First-principles data

| Compound | Symmetry | Functional | Result |
|---|---|---|---|
| NaGaCr2O8 | C2/m, monoclinic | r2SCAN shifted to the HSE06 gap | index of refraction at 589 nm along a principal axis tilted 22° from a 2.12; refractive index along the b axis at 589 nm 2.17; principal refractive index at 589 nm (axis inclined 22° to c) 2.18 |
| MoOSeCl7 | P-1, triclinic | r2SCAN+U+rVV10 | Bader partial charge averaged over Mo sites 2.24 e; Bader partial charge averaged over O sites -0.70 e; Bader partial charge averaged over Se sites 1.33 e; Bader partial charge averaged over Cl sites -0.41 e |
| La2ScRh3Sb4 | P-4m2, tetragonal | DFT (r2SCAN) | number of electrons in occupied 5d states per La atom 2.1; La 5d-band center vs. E_F (occupied states) -2.49 eV; number of electrons in occupied 4f states per La atom 0.2; La 4f-band center vs. E_F (occupied states) -1.58 eV; number of electrons in occupied 3d states per Sc atom 1.8; Sc 3d-band center vs. E_F (occupied states) -1.89 eV |
| AgPd2O4 | C2/m, monoclinic | DFT (r2SCAN) | Bader partial charge averaged over Ag sites 0.71 e; Bader partial charge averaged over Pd sites 1.34 e; Bader partial charge averaged over O sites -0.85 e |
| orthorhombic Ag2SO4 | Fddd, orthorhombic | r2SCAN shifted to the HSE06 gap | E_onset (direct absorption, α = 1/μm) 4.10 eV; computed offset of the absorption onset above the band gap 1.09 eV; E_onset (direct absorption, α = 10/μm) 6.11 eV; direct-transition absorption coefficient α(589 nm) 0.00 per μm; ideal solar cell efficiency for a 0.5 μm thick absorber with direct absorption only 0.3 % |
| Sc6Rh2Ag | Immm, orthorhombic | DFT (r2SCAN) | mean Bader basin volume V_Bader of Sc 14.9 Å³; mean Bader basin volume V_Bader of Rh 30.3 Å³; mean Bader basin volume V_Bader of Ag 36.2 Å³ |
| Y4CoNi3 | Pmm2, orthorhombic | DFT (r2SCAN) | mean Bader basin volume V_Bader of Y 17.2 Å³; mean Bader basin volume V_Bader of Co 24.1 Å³; mean Bader basin volume V_Bader of Ni 23.5 Å³ |
| Ba5Ge3 | P4/ncc, tetragonal | DFT (r2SCAN) | closest Ge–Ge contact distance 2.61 Å; d_NN(Ba–Ge) 3.38 Å |
| BaNiPuSe3 | Cmcm, orthorhombic | r2SCAN+rVV10 | net magnetization 0.67 μB per atom |
| Na3Pu2ZrS6 | C2/m, monoclinic | DFT (r2SCAN) | N(E_F) including spin-orbit coupling 0.38 per eV per atom |
| CaCo2N2 | I4/mcm | DFT (r2SCAN) | absorptive part ε_2 of the interband dielectric function averaged from 800 to 2500 nm 20 |
| Fe3Co4 | I4/mmm | DFT (r2SCAN) | d_NN(Fe–Co) 2.43 Å |
| CmVS3 | Pnma, orthorhombic | DFT (r2SCAN) | total moment μ_tot 5 μB per formula unit; saturation magnetisation μ_0M_s 0.62 T |
| Fr2AgBi | Cmcm, orthorhombic | r2SCAN+rVV10 shifted to the HSE06 gap | refractive index in the long-wavelength limit 2.85; electronic part of the relative permittivity (ε_el) 8.14; 589 nm refractive index 3.88; Δn(λ → ∞) 0.350; birefringence at 589 nm 0.865; E_onset (direct absorption, α = 1/μm) 1.60 eV |
| Ac3Mg2TcO9 | P-3m1, trigonal | DFT (r2SCAN) | saturation magnetisation μ_0M_s 0.12 T; spin polarization at E_F 100 % |
| C5H7N9 | Pc, monoclinic | r2SCAN+rVV10 shifted to the HSE06 gap | refractive index in the long-wavelength limit 1.73; electronic part of the relative permittivity (ε_el) 3.01; 589 nm refractive index 1.77; Δn(λ → ∞) 0.443; birefringence at 589 nm 0.478; reciprocal dispersive power 29 |